First-principles data

r2SCAN+rVV10 gives CaSiS$_{3}$ (C2/c) a magnetization M of 0.00 Bohr magnetons per atom.
r2SCAN+rVV10 predicts that Os$_{2}$LaB$_{2}$ (P6$_{2}$22) has a magnetization M of 0.00 Bohr magnetons per atom.